Simulation summary

r²SCAN+rVV10 gives polar o-Hf0.5Zr0.5O2 with 3.12% of the cations replaced by Ca and 1.56% of the O sites left vacant as compensation ((111) layer under equibiaxial strain of -1%, one Zr16Hf15CaO63 special quasi-random cell, domain-wall-free switching with interchange of spacer and polar sublayers) an average volume per cation in the transition-state structure of 33.53 Å^3 and a theoretical electronic band gap (at the transition state) of 4.27 eV.
r2SCAN meta-GGA predicts that V_O + H near the interface of a-Al2O3 on a-InGaZn4O7 (a-InGaZn4O7 side of interface 1, d = 2.2 Å) (remark: one site in one model; the passivant doesn't stay bonded at the defect; not checked against measurements) has an E_b(H) at constant q = +1 (vs. free H atom, E_b > 0 means bound) of 3.42 eV and a binding energy E_b referenced to an isolated H atom, positive for a bound state, for the Fermi level at the conduction band minimum of amorphous InGaZn4O7 of 2.81 eV.
RPBE on rescaled PBEsol geometries gives the step along [001] on the (110) surface of W [Im-3m] (unreconstructed, one layer high, from the vicinal (750) surface with terraces 13.4 Å wide) (remark: such dipoles came out smaller than the few measured ones) a step dipole moment per repeat unit (positive when it reduces the work function) of 0.289 D.
r2SCAN meta-GGA predicts that symmetric [1-100] tilt GB on the (22-45) plane in hcp Hf (remark: may depend on the cell's size; the boundary is a wide layer) has a radius of the largest interstitial hole, to the nearest nucleus of 2.25 Å.
r²SCAN+rVV10//rev-vdW-DF2 gives CN on the Al-terminated (001) surface of θ-phase CuAl2 (remark: the same calculation in rev-vdW-DF2 missed its lab check; the surface itself rearranges) a formation energy relative to CH4(g), NH3(g) and H2(g) of 2.22 eV.
RPBE//rev-vdW-DF2 predicts that AlI3 adsorbed on Al/Rh-terminated RhAl(110) precovered with 2.8 Me-amd per nm² (1.77 nm² cell, Me-amd: N,N'-dimethylacetamidinate) (remark: the same calculation in rev-vdW-DF2 missed its lab check on clean surfaces; it may split as it lands; an adsorbed state may be short-lived; the clean surface's cell may differ in width) has a change in adsorption energy relative to the clean surface (positive = weaker binding) of 2.04 eV.
HSE06 ΔSCF on r²SCAN+rVV10 geometries predicts that an N atom (bonded to 2 H and N; accepting an H bond from O) of intact adsorbed N2H4 on non-crystalline InGaZnO4 carrying 6.9 OH per nm² of surface (at a coverage of 0.86/nm²) (remark: its lab check passed, but had no case like this; one small patch, and a learned potential made the glass; the surface is metastable, as it has a lower form) has a BE(N 1s) relative to E_vac of the surface prior to adsorption (single-line experimental calibration) of 404.93 eV.
r²SCAN-D4/SMD//B3LYP-D4 predicts that the cleavage of the Si-N bond in Si(NHSiH3)2(OH)-NHSiH3 (a Si3N4 model cluster) by aqueous F⁻ (with 3 extra explicit water molecules and 1 M etchant, via an associative route) (remark: this method missed its lab check; the change with temperature is unreliable; ωB97M-V's Si-N barriers are far below those from measured etch rates) has a log10 of the Eyring rate constant per bond (s⁻¹) at 80 °C and 1 M etchant of 3.0.